Within r2SCAN meta-GGA, Ag3AsSe4 (space group I-42m) is found to have a theoretical band gap Eg of 0.00 eV. Within r2SCAN+rVV10, N2ZnZr (space group Pna21) is found to have a theoretical band gap Eg of 2.92 eV.